Computed values

Within PET-OMat-S (machine-learned potential), the Co$_6$MoSi$_6$(10-11) surface (P6/mmm) (thickness t = 7.3 Å) is found to have a γ$_{surf}$ of 2.0 J/m2.

Within DFT-LDA, a sheet of NbSe2 (P63/mmc) (2 layers) is found to have a density of states N(E) averaged over approximately E$_F$ ± 0.2 eV of 0.898 states/eV per atom.